MGGAC predicts that MnCo2Al (Fm-3m) has a density of states within about 0.4 eV of the Fermi energy of 0.726 states/eV per atom, a spin polarization near E_F of 24.04 % and a maximum spin magnetic moment on a single atom of 3.032 μB. HSE06 hybrid DFT gives ordered Mg0.25Cd0.75Te(010) surface (Cm) (4.6 Å film) a calculated direct gap E_g,dir of 3.201 eV. HSE12s predicts that V2NbGa2 (P4/mbm) has a density of states within about 0.4 eV of the Fermi energy of 0.428 states/eV per atom. r2SCAN+rVV10 predicts that a niobium-for-silicon substitution (NbSi) in HP3-SiS2 (1 in 8) has a total spin magnetic moment of the cell of 1 μB and a maximum spin magnetic moment on a single atom of 0.599 μB. HSE06 hybrid DFT predicts that neutral antisite aluminum on the niobium sublattice (AlNb) in YNb2Al4 (I4/mmm) (28-atom cell) (remark: doubtful: the average over energy may be far from the value at the Fermi level itself, and can even change the other way) has a density of states within about 0.4 eV of the Fermi energy of 0.428 states/eV per atom. DFT-LDA predicts that Ga2Te4Se (C2/m) (remark: doubtful: the cell and its end members may not have kept one structure) has a mixing energy relative to Ga2Se5 and Ga2Te5 in the C2/m structure of 47.28 meV atom⁻¹. PET-MAD-S 1.6+D3(BJ) (machine-learned potential) gives ordered SnS1.5Se0.5 (Cm) a heat of formation of -0.55 eV/atom. PET-OMAD-S (machine-learned potential) gives SrGaSb (Pnma) a heat of formation of -0.69 eV/atom. MACE-MPA-0 (machine-learned potential) gives Sc4InGaON5 (P1) (close pair) an energy change ΔE on forming the pair from isolated defects of 0.397 eV. DFT-LDA predicts that a neutral At vacancy in LaSAt (R-3m) (24-atom cell, from the pure elements) (remark: doubtful: it includes the strain energy of another functional's geometry) has a ΔE_f of 3.17 eV. GGA-PBEsol predicts that neutral antisite bromine on the osmium sublattice (BrOs) in K2OsBr6 (Fm-3m) (36-atom cell, from the pure elements) (remark: doubtful: the cell's symmetry or starting geometry may have kept it from a lower structure) has a ΔE_f of 2.51 eV. v2-sregTM gives a thin (0001)-oriented layer of Au3Sb2 (about 8 Å thick, with Pt for the outermost Au) a work function Φ of 4.66 eV. HISS predicts that the (110) surface of SrMg2Bi2 (C2/m) (9.0 Å film) has a valence band maximum below the vacuum level of 4.78 eV. r2SCAN+SOC gives HfCuGe2(100) surface (P4/nmm) (3.8 Å film) a work function Φ of 4.51 eV. GGA-PBEsol gives the (110) surface of PdNi2Zn3 (P4/mmm) (3.9 Å film) (remark: doubtful) a density of states within about 0.2 eV of the Fermi energy of 0.487 states/eV per atom. DFT-LDA gives a 2D sheet of In5GaTeSe5 (Cm) (2 layers) an electron effective mass m* of 0.14 m_0.